1. baddeleyite-type hafnium oxide, complex of a substitutional aluminum impurity at the hafnium site and a substitutional sulfur impurity at the oxygen site ($\mathrm{Al_{Hf}}$–$\mathrm{S_{O}}$), charge 0, spin 1/2, on the O site with 3 Hf at a mean 2.08 Å, about C1 symmetry, nucleus: O with 1 Al at 2.09 Å, 2 Hf at 2.10 to 2.11 Å and 1 S at 2.28 Å, 2.28 Å from the atom with the most spin: PBEsol on HSE06 geometries (remark: this charge is never the stable one) ¹⁷O isotropic hyperfine coupling constant -52.0 MHz, electron–nuclear dipolar coupling constant T for ¹⁷O (A∥ = A$_{iso}$ + 2T) -47.8 MHz, nuclear quadrupole coupling constant of ¹⁷O -3.71 MHz, Voronoi atomic spin population ρ 0.301 electrons
2. m-zirconia, complex of a substitutional tantalum impurity at the zirconium site and a substitutional yttrium impurity at the zirconium site ($\mathrm{Ta_{Zr}}$–$\mathrm{Y_{Zr}}$), charge +1, spin 1/2, about C1 symmetry, nucleus: O with 3 Zr at 2.07 to 2.18 Å, 2.68 Å from the atom with the most spin: r2SCAN on HSE06 geometries (remark: in a test radical the isotropic part was over 25% off the all-electron value) ¹⁷O isotropic hyperfine coupling constant -14.0 MHz, electron–nuclear dipolar coupling constant T for ¹⁷O (A∥ = A$_{iso}$ + 2T) -13.8 MHz
3. β-Ga2O3 in C2/m, Li on Ga's site next to Ti on Ga's site, charge +2, spin 3/2, on the Ga site with 4 O at a mean 1.84 Å and the Ga site with 6 O at a mean 2.00 Å, about Cs symmetry, nucleus: O with 1 Li at 1.89 Å and 2 Ga at 1.89 to 2.01 Å, 2.99 Å from the atom with the most spin, mean of 2 alike: DD-PBE0 on HSE06 geometries (remark: the ground state is unsure) ¹⁷O isotropic hyperfine coupling constant -20.8 MHz, electron–nuclear dipolar coupling constant T for ¹⁷O (A∥ = A$_{iso}$ + 2T) -42.1 MHz, nuclear quadrupole coupling constant of ¹⁷O -12.4 MHz, Voronoi atomic spin population ρ 0.825 electrons
4. alpha-alumina, complex of a substitutional gallium impurity at the aluminum site and an interstitial copper atom ($\mathrm{Ga_{Al}}$–$\mathrm{Cu_{i}}$), charge +2, spin 1/2, about C1 symmetry, nucleus: O with 1 Cu at 1.90 Å, 3 Al at 1.90 to 2.09 Å and 1 Ga at 2.17 Å, 1.9 Å from the atom with the most spin: PBEsol on HSE06 geometries ¹⁷O isotropic hyperfine coupling constant -32.7 MHz, electron–nuclear dipolar coupling constant T for ¹⁷O (A∥ = A$_{iso}$ + 2T) -21.2 MHz, nuclear quadrupole coupling constant of ¹⁷O 2.83 MHz, Voronoi atomic spin population ρ 0.122 electrons
5. A-lanthanum oxide, substitutional germanium impurity at the lanthanum site ($\mathrm{Ge_{La}}$), charge -2, spin 1/2, about C1 symmetry, nucleus: O with 1 Ge at 1.98 Å and 5 La at 2.61 to 2.97 Å, 1.98 Å from the atom with the most spin: hybrid DFT (HSE06) (remark: this charge is never the stable one) ¹⁷O isotropic hyperfine coupling constant -5.42 MHz, electron–nuclear dipolar coupling constant T for ¹⁷O (A∥ = A$_{iso}$ + 2T) -7.16 MHz, nuclear quadrupole coupling constant of ¹⁷O -3.28 MHz, EFG asymmetry parameter η 0.21, Voronoi atomic spin population ρ 0.057 electrons, s-orbital spin population in the atom's PAW sphere 0.001 electrons
6. hafnium silicate (HfSiO$_4$) in I4$_1$/amd, complex of a substitutional fluorine impurity at the oxygen site and a substitutional titanium impurity at the hafnium site ($\mathrm{F_{O}}$–$\mathrm{Ti_{Hf}}$), charge -1, spin 1, about Cs symmetry, nucleus: O with 1 Si at 1.61 Å, 1 Hf at 2.13 Å and 1 Ti at 2.26 Å, 2.26 Å from the atom with the most spin: PBEsol on HSE06 geometries ¹⁷O isotropic hyperfine coupling constant 5.02 MHz, electron–nuclear dipolar coupling constant T for ¹⁷O (A∥ = A$_{iso}$ + 2T) 0.05 MHz, nuclear quadrupole coupling constant of ¹⁷O -2.68 MHz, Voronoi atomic spin population ρ 0.030 electrons
7. α-quartz germanium dioxide in P3$_1$21, substitutional yttrium impurity at the germanium site ($\mathrm{Y_{Ge}}$), charge +2, spin 3/2, about C1 symmetry, nucleus: O with 1 Ge at 1.79 Å, with the most spin: r2SCAN on HSE06 geometries (remark: a lower, rearranged state exists; a state with opposed spins is lower; the ground state is unsure; in a test radical the isotropic part was over 25% off the all-electron value) ¹⁷O isotropic hyperfine coupling constant -34.2 MHz, electron–nuclear dipolar coupling constant T for ¹⁷O (A∥ = A$_{iso}$ + 2T) -43.8 MHz
8. rutile SnO2 in P42/mnm, Mo on Sn's site, charge +1, spin 1/2, about D2h symmetry, nucleus: O with 1 Mo at 1.95 Å and 2 Sn at 2.15 Å, 1.95 Å from the atom with the most spin, mean of 2 alike: r2SCAN on HSE06 geometries (remark: in a test radical the isotropic part was over 25% off the all-electron value) ¹⁷O isotropic hyperfine coupling constant 2.67 MHz, electron–nuclear dipolar coupling constant T for ¹⁷O (A∥ = A$_{iso}$ + 2T) 1.51 MHz
9. sinoite (disilicon dinitride oxide), complex of a substitutional boron impurity at the silicon site and a nitrogen-on-oxygen antisite ($\mathrm{B_{Si}}$–$\mathrm{N_{O}}$), charge 0, spin 1, about C1 symmetry, nucleus: O with 2 Si at 1.62 to 1.63 Å, 4.86 Å from the atom with the most spin: DD-PBE0 on HSE06 geometries ¹⁷O isotropic hyperfine coupling constant -1.65 MHz, electron–nuclear dipolar coupling constant T for ¹⁷O (A∥ = A$_{iso}$ + 2T) -0.33 MHz, nuclear quadrupole coupling constant of ¹⁷O -5.44 MHz, Voronoi atomic spin population ρ 0.003 electrons
10. rock-salt magnesium oxide, complex of a substitutional titanium impurity at the magnesium site and an oxygen vacancy ($\mathrm{Ti_{Mg}}$–$\mathrm{V_{O}}$), charge 0, spin 1, about C4v symmetry, nucleus: O with 5 Mg at 2.08 to 2.10 Å and 1 Ti at 2.27 Å, 2.27 Å from the atom with the most spin: DD-PBE0 on HSE06 geometries ¹⁷O isotropic hyperfine coupling constant 0.45 MHz, electron–nuclear dipolar coupling constant T for ¹⁷O (A∥ = A$_{iso}$ + 2T) 0.73 MHz, nuclear quadrupole coupling constant of ¹⁷O -0.36 MHz, Voronoi atomic spin population ρ 0.032 electrons
11. wurtzite zinc oxide, complex of a substitutional silver impurity at the zinc site and a substitutional indium impurity at the zinc site ($\mathrm{Ag_{Zn}}$–$\mathrm{In_{Zn}}$), charge +1, spin 1/2, about C1 symmetry, nucleus: O with 3 Zn at 1.97 to 1.98 Å and 1 Ag at 2.19 Å, 2.19 Å from the atom with the most spin: DD-PBE0 on HSE06 geometries ¹⁷O isotropic hyperfine coupling constant -44.2 MHz, electron–nuclear dipolar coupling constant T for ¹⁷O (A∥ = A$_{iso}$ + 2T) -30.3 MHz, nuclear quadrupole coupling constant of ¹⁷O -3.00 MHz, Voronoi atomic spin population ρ 0.180 electrons
12. antiferrodistortive strontium titanate, substitutional tungsten impurity at the titanium site ($\mathrm{W_{Ti}}$), charge +1, spin 1/2, about C1 symmetry, nucleus: O with 1 W at 1.94 Å, 1 Ti at 2.03 Å and 2 Sr at 2.73 to 2.77 Å, 1.94 Å from the atom with the most spin: PBEsol on HSE06 geometries (remark: some of the distortion may be the host's own) ¹⁷O isotropic hyperfine coupling constant 1.39 MHz, electron–nuclear dipolar coupling constant T for ¹⁷O (A∥ = A$_{iso}$ + 2T) -2.70 MHz, nuclear quadrupole coupling constant of ¹⁷O -1.11 MHz, Voronoi atomic spin population ρ 0.025 electrons
13. anatase titanium dioxide in I4$_1$/amd, complex of a substitutional yttrium impurity at the titanium site and an interstitial hydrogen atom ($\mathrm{Y_{Ti}}$–$\mathrm{H_{i}}$), charge +1, spin 1/2, about Cs symmetry, nucleus: O with 2 Ti at 2.13 Å and 1 Y at 2.34 Å, with the most spin: PBEsol on HSE06 geometries (remark: a lower, rearranged state exists) ¹⁷O isotropic hyperfine coupling constant -26.4 MHz, electron–nuclear dipolar coupling constant T for ¹⁷O (A∥ = A$_{iso}$ + 2T) -103 MHz, nuclear quadrupole coupling constant of ¹⁷O -10.9 MHz, Voronoi atomic spin population ρ 0.718 electrons
14. zirconium silicate (ZrSiO$_4$) in I4$_1$/amd, complex of a substitutional phosphorus impurity at the silicon site and a substitutional phosphorus impurity at the silicon site ($\mathrm{P_{Si}}$–$\mathrm{P_{Si}}$), charge +1, spin 1/2, about Cs symmetry, nucleus: O with 1 P at 1.55 Å and 2 Zr at 2.24 to 2.33 Å, 4.37 Å from the atom with the most spin, mean of 2 alike: DD-PBE0 on HSE06 geometries (remark: this charge is never the stable one) ¹⁷O isotropic hyperfine coupling constant -2.45 MHz, electron–nuclear dipolar coupling constant T for ¹⁷O (A∥ = A$_{iso}$ + 2T) -0.20 MHz, nuclear quadrupole coupling constant of ¹⁷O -5.49 MHz, Voronoi atomic spin population ρ 0.001 electrons
15. low quartz (silica), complex of a substitutional zirconium impurity at the silicon site and an interstitial sodium atom ($\mathrm{Zr_{Si}}$–$\mathrm{Na_{i}}$), charge 0, spin 1/2, about C1 symmetry, nucleus: O with 2 Si at 1.62 to 1.63 Å, 3.32 Å from the atom with the most spin: hybrid DFT (HSE06) (remark: this charge is never the stable one) ¹⁷O isotropic hyperfine coupling constant -10.1 MHz, electron–nuclear dipolar coupling constant T for ¹⁷O (A∥ = A$_{iso}$ + 2T) -1.36 MHz, nuclear quadrupole coupling constant of ¹⁷O -5.41 MHz, EFG asymmetry parameter η 0.09, Voronoi atomic spin population ρ 0.022 electrons, s-orbital spin population in the atom's PAW sphere 0.001 electrons
16. cubic Y2O3 in Ia-3, N on O's site next to a vacancy of Y, charge 0, spin 1, on the Y site with 6 O at a mean 2.28 Å, about C1 symmetry, nucleus: O with 3 Y at 2.13 to 2.24 Å, 3.56 Å from the atom with the most spin: PBEsol on HSE06 geometries ¹⁷O isotropic hyperfine coupling constant -0.78 MHz, electron–nuclear dipolar coupling constant T for ¹⁷O (A∥ = A$_{iso}$ + 2T) -0.68 MHz, nuclear quadrupole coupling constant of ¹⁷O -0.71 MHz, Voronoi atomic spin population ρ 0.009 electrons
17. InGaZnO4 in P2/m, N on O's site next to N on O's site, Ga and Zn ordered in rows, charge +1, spin 1/2, on the O site with 2 Ga and 2 Zn at a mean 1.99 Å and the O site with 2 Ga and 2 Zn at a mean 1.99 Å, about C2h symmetry, nucleus: O with 1 Zn at 2.01 Å and 3 In at 2.17 to 2.20 Å, 3.44 Å from the atom with the most spin, mean of 4 alike: DD-PBE0 on HSE06 geometries ¹⁷O isotropic hyperfine coupling constant -2.06 MHz, electron–nuclear dipolar coupling constant T for ¹⁷O (A∥ = A$_{iso}$ + 2T) -0.79 MHz, nuclear quadrupole coupling constant of ¹⁷O -1.10 MHz, Voronoi atomic spin population ρ 0.004 electrons
18. HZO (HfZrO$_4$) in Pc, complex of a substitutional tungsten impurity at the hafnium site and an interstitial hydrogen atom ($\mathrm{W_{Hf}}$–$\mathrm{H_{i}}$), polar orthorhombic phase, Hf and Zr in alternate (001) planes, charge -1, spin 1, about C1 symmetry, nucleus: O with 1 W at 2.10 Å, 1 Hf at 2.14 Å and 1 Zr at 2.14 Å, 2.1 Å from the atom with the most spin: r2SCAN on HSE06 geometries (remark: in a test radical the isotropic part was over 25% off the all-electron value) ¹⁷O isotropic hyperfine coupling constant -4.18 MHz, electron–nuclear dipolar coupling constant T for ¹⁷O (A∥ = A$_{iso}$ + 2T) -2.82 MHz